[PBEsol] tetragonal MgCu₂S₂Se (I4̄m2): volume = 20 Å³/atom
[r2SCAN] orthorhombic CsAlSeS (Ama2): volume = 37 Å³/atom
[PBEsol] Ca4N2HCl (R-3m): volume = 17 Å³/atom
[OFR2] hexagonal MgCu₂Zn₃ (P6/mmm): volume = 15 Å³/atom